crystal & space group & system & method & remark & result \\
\hline
ZrCp(NMe2)3 adsorbed on hydroxylated monoclinic HfO2(-111), with 2.3 terminal OH, 2.3 bridging OH and 2.3 H2O per nm² & - & coverage 0.76 per nm², intact & r2SCAN+rVV10 & - & d$_{min}$(H···N) for O-H···N hydrogen bonds donated by the surface 1.98 Å; largest-magnitude change in Zr-C bond length on adsorption (signed) -0.045 Å; largest-magnitude change in Zr-N bond length on adsorption (signed) 0.044 Å; largest-magnitude change in C-N bond length on adsorption (signed) 0.012 Å \\
the aqueous cleavage of the Si-O bond of Si(OCH2CH3)3-OCH2CH3 by water & - & 3 further explicit waters, in pure water, associative path & ωB97M-V/C-PCM//B3LYP-D4 & this method missed its lab check; in ωB97M-V/SMD it lies below a neighboring minimum, so is no barrier from that side & G$_{rel}$ of the 2nd TS (2 H transfers, T = 25 °C, zero at isolated reactants) 106.6 kJ/mol; relative Gibbs energy of transition state 3 (Si-O cleavage and 2 H transfers, separated reactants = 0, 25 °C) 108.8 kJ/mol \\
AlMe3 adsorbed on amorphous SiO2 with 4.1 OH per nm² & - & coverage 0.69 per nm², intact & r2SCAN+rVV10 & this method missed its lab check; one small patch, and a learned potential made the glass; the surface is metastable, as it has a lower form; at best metastable, as a reacted form is lower in r2SCAN+rVV10 & adsorption energy relative to half a TMA dimer in the gas phase -0.59 eV \\
Ge(100)-p(2×2) (clean, buckled dimers) & - & O atom (bonded to H and C) of intact adsorbed acetic acid, 0.78 nm⁻² coverage & r2SCAN ΔSCF on r2SCAN+rVV10 geometries & less sure, as electrons probably drifted into a level that the hole pulls down & oxygen 1s ionisation energy referred to the adsorbate-free surface's vacuum level after calibration against a single measured line 538.90 eV \\
Langmuir–Hinshelwood reaction of NH$_3$* with F* yielding NH$_2$* and HF* on N-terminated epsilon-TaN(10$\bar{1}$1) & - & - & RPBE//rev-vdW-DF2 & the saddle has no imaginary mode on a rigid slab; a reactant or product has no intact minimum & activation energy E$_a$ (reference: reactants adsorbed separately) 2.12 eV \\
BH$_2$F* on Mo(111) & - & - & optB88-vdW//rev-vdW-DF2 & the same calculation in rev-vdW-DF2 missed its lab check on binding energies & Gibbs adsorption energy within the harmonic approximation at 200 °C and 10 Pa -0.59 eV; Gibbs adsorption energy within the harmonic approximation at 300 °C and 10 Pa -0.34 eV; Gibbs adsorption energy within the harmonic approximation at 400 °C and 10 Pa -0.08 eV \\
interstitial H in a stack of monoclinic HfO2(010) between TiN(001) electrodes & - & 7.8 Å from the electrode's outer plane at interface 1, in the monoclinic HfO2, 9.4×10¹³ per cm² & LAK & one site in one model & q at E$_F$ of the electrode -1 e; defect-to-electrode electron transfer (Bader charge analysis) -0.45; hydrogen Bader charge -0.59 e \\
ionization equilibrium [Si(C$_2$H$_3$O$_2$)(OH)$_3$] + H$_2$O ⇌ H⁺ + [Si(C$_2$H$_3$O$_2$)(OH)$_4$]⁻ in water & - & ligand, in any protonation state: acetate & PBE0-D3(BJ)/SMD//B3LYP-D4 with no outer waters and a literature proton hydration energy & the same calculation in ωB97M-V/SMD missed its lab check; the method's mean absolute error on like measurements is 4.1 log units & pKa value at 25 °C 10.3 \\
polar orthorhombic (Pca21) ZrO$_2$ with Al on 3.12% of the cation sites and F on 1.56% of the anion sites & - & zero stress, single Zr$_{31}$AlO$_{63}$F SQS, single domain, axis 1 ∥ long axis, axis 3 ∥ P (fluorite reference) & GGA-PBEsol & not checked against measurements & piezoelectric tensor component e$_{33}$ -1.55 C/m²; piezoelectric tensor component e$_{31}$ -1.78 C/m²; piezoelectric tensor component e$_{32}$ -1.85 C/m²; piezoelectric tensor component e$_{15}$ -0.32 C/m²; piezoelectric tensor component e$_{24}$ 0.76 C/m² \\
wurtzite GaN & - & Ge–vacancy defect pair (Ge$_\text{Ga}$–V$_\text{Ga}$), charge +1, spin 3/2, about C1 symmetry, nucleus: N with 3 Ga at 1.92 to 1.94 Å, 3.6 Å from the atom with the most spin, mean of 2 alike & HSE06 & the ground state is unsure & isotropic part of the nitrogen-14 hyperfine tensor 11.9 MHz; ¹⁴N anisotropic hyperfine constant b (A∥ = a + 2b) 12.9 MHz; ¹⁴N quadrupole coupling constant e²qQ/h 4.30 MHz; asymmetry of the EFG tensor 0.01; N↑ − N↓ in the atom's Voronoi cell 0.859 electrons; s-projected spin magnetization within the atom's PAW sphere 0.023 electrons \\
SiMe2Cl2 adsorbed on bare C54-TiSi2(001) & - & 0.64 intact molecules per nm² & r2SCAN+rVV10 & the thin slab distorts; the surface is metastable, as it has a lower form; at best metastable, as a reacted form is lower in r2SCAN+rVV10 & shortest bond from adsorbate Cl to surface Ti 2.75 Å; largest-magnitude change in Si-Cl bond length on adsorption (signed) 0.039 Å \\
elementary step *Ni(tmeda)Cl$_2$ + *AlH$_2$ → *Ni(tmeda)Cl + *AlH$_2$Cl on NiAl(110) (Al/Ni-terminated) & - & tmeda: tetramethylethylenediamine & harmonic transition-state theory on rev-vdW-DF2 & this method missed its lab check on barriers; the saddle is only one stage's, and another may be higher; DFT didn't follow the whole path & log₁₀(k$_1$/s⁻¹), forward step, per site with θ = 1 for each adsorbed reactant, T = 200 °C 10.4; log₁₀(k$_1$/s⁻¹), forward step, per site with θ = 1 for each adsorbed reactant, T = 300 °C 10.7; log₁₀(k$_1$/s⁻¹), forward step, per site with θ = 1 for each adsorbed reactant, T = 400 °C 11.0; 300 °C reverse rate constant per site at unit coverages, log10(k/s⁻¹) -1.0 \\
an O vacancy holding one H in amorphous In-Ga-Zn oxide (In:Ga:Zn = 1:3:6) & - & mean over sites & HISS + transition-state theory with r2SCAN prefactors & a learned potential made the glass; not checked against measurements & base-10 logarithm of the transition-state-theory rate (per second) of the lowest-barrier H hop between metal neighbors, q = +1, 100 °C -7.8; base-10 logarithm of the transition-state-theory rate (per second) of the lowest-barrier H hop between metal neighbors, q = +1, 250 °C -1.8; base-10 logarithm of the transition-state-theory rate (per second) of the lowest-barrier H hop between metal neighbors, q = +1, 400 °C 1.5 \\
bare Cu(111) & - & reaction CoCp2 → C10H9Co* + H* (by C-H scission; CoCp2 = bis(cyclopentadienyl)cobalt) at a full inhibitor layer of acetic acid (bound by AcOH → C2H3O2* + ½ H2; 6.7 per nm²), less one molecule per cell,, 1.48 nm² cell & r2SCAN+rVV10 & the inhibitors move aside, over an unknown barrier & Bader charge of the reacting C atom at the transition state -0.23 e; Bader charge of the reacting H atom at the transition state -0.02 e \\
the aqueous cleavage of the Si-O bond of Si(CH3)2(CH2OC(O)(C(CH3)(=CH2)))-OCH2CH3 by OH⁻ & - & 3 further explicit waters, etchant at 1 mol/L, associative path & r2SCAN-D4/SMD//B3LYP-D4 & this method missed its lab check; the change with temperature is unreliable & log₁₀(k$_{TST}$/s⁻¹) per bond (80 °C, [etchant] = 1 M) 3.1 \\
AlTi & P4/mmm, No. 123 & F interstitial defect (F$_\text{i}$), lowest-energy site, F coordinated by 1 Al and 4 Ti, relative to gas-phase F$_2$ & PBEsol on rescaled r2SCAN geometries & not checked against measurements; run without spin, though r2SCAN would give the crystal moments & solution energy E$_{sol}$ excluding zero-point energy -1.90 eV; E$_{sol}$ incl. r2SCAN ZPE -1.86 eV \\
amorphous InGaZnO4 (cooled at 3 K/ps) & - & In atom (neighbours O at 2.10, 2.12, 2.17, 2.21 and 2.41 Å; nearest metal In at 3.18 Å; 2.02 Å from the defect) at an O vacancy (charge +1; the missing O was bonded to 2 In and 1 Zn; nearest metals Zn at 1.9 Å, In at 2.0 Å, In at 2.0 Å, Ga at 3.3 Å and Zn at 3.6 Å) & HSE06 on r2SCAN geometries & a learned potential made the glass; this form is never the stable one in HSE06 & s-projected atomic spin population (PAW sphere) 0.048 electrons; spin-up minus spin-down p occupancy of the atom's PAW sphere 0.028 electrons; on-site d spin population (PAW sphere) 0.008 electrons \\
GaLi$_2$ & Cmcm, No. 63 & after r2SCAN structural relaxation, unit cell with c < a < b & GGA-PBEsol & - & ballistic-limit conductance per cross-sectional area, current crossing the (111) plane 0.508 ×10¹⁵ S/m² \\
amorphous In-Ga-Zn-O (In:Ga:Zn = 3:1:1) & - & O atom (bonded to 2 In, 1 Ga and 1 Zn at 1.87 to 2.54 Å), defect-free, melt-quenched sample 3 & HSE06 on r2SCAN geometries & such values missed their lab check; a learned potential made the glass & nuclear quadrupole coupling constant C_Q of ¹⁷O -2.83 MHz \\
interstitial carbon within the layer of free-standing single-layer 2H-MoSe$_2$ & - & - & r2SCAN+rVV10 & the same atoms are lower as another defect; not checked against measurements & formation energy when neutral (from graphite) 3.80 eV \\
H-terminated Si(001)-(2×1) except at the reaction site & - & reaction SiH3Cl(g) → SiH2Cl* + H* (dissociative adsorption; SiH2Cl goes to the Ge atom and H to the Si atom) at the two atoms of one dimer (bare Si and bare Ge), 2.36 nm² surface cell & transition-state theory on ωB97M-V//r2SCAN+rVV10 & r2SCAN+rVV10 missed its lab check on barriers & log10(k/s⁻¹) from the adsorbed state at 800 °C 10.9; log10(k/s⁻¹) from the adsorbed state at 1000 °C 11.1 \\
amorphous silicon oxyfluoride (SiOF) whose F atomic fraction is 7% (represented by Si$_{36}$F$_8$O$_{68}$) & - & reaction Si-O + HCl → Si-Cl + H-O of one molecule with one Si-O bond, at the top of the reaction barrier for one typical 1.62 Å bond, first shell of attacked Si: 4 O, of departing O: 2 Si, starting angle at O 142° & r2SCAN+rVV10 & the glass is a bond-switching model; the highest of 2 saddles & imaginary frequency (rest of the glass fixed) 219 cm^-1; leaving-group distance d(Si–O_lg) at the attacked Si 1.77 Å; d(Si–Cl) between the attacked atom and the Cl from the molecule 2.52 Å; distance d(Cl–H) between the molecule's Cl and the H being transferred 1.67 Å; internuclear distance r from the migrating H to the leaving-group O 1.12 Å \\
the gas-phase dissociation ZrO(OH)2⁻ → ZrO(OH)⁻ + OH & - & - & ωB97M-V//ωB97X-D3(BJ) & not checked against measurements & ΔE$_{diss}$(0 K) 5.10 eV \\
free-standing (010) slab of polar orthorhombic (Pca21) Hf$_{0.5}$Zr$_{0.5}$O$_2$ with 6 cation layers & - & P ∥ c, alternating Hf/Zr planes, 2 HF(ads)/27 Å² on each face & r2SCAN+rVV10 & not checked against measurements & surface stress along the 5.06 Å cell edge (tensile positive) -0.99 N/m; surface stress in the in-plane direction orthogonal to the 5.06 Å edge of the surface cell (positive values tensile) -0.19 N/m; magnitude of the surface shear stress along the 5.06 Å cell edge 0.18 N/m \\